When tetragonal BaMg$_4$Ge$_2$ [P4$_2$/mnm, tetragonal] is calculated with r2SCAN, the V$_{zz}$ at the Ba nucleus is 2.88 ×10²¹ V/m², the asymmetry parameter of the electric field gradient at Ba is 0.92, the unsigned quadrupole coupling constant (QCC) of Ba is 16.5 MHz, the highest ν$_{NQR}$(Ba) is 9.31 MHz, the V$_{zz}$ at the Mg nucleus is 0.73 ×10²¹ V/m² and the asymmetry parameter of the electric field gradient at Mg is 0.46.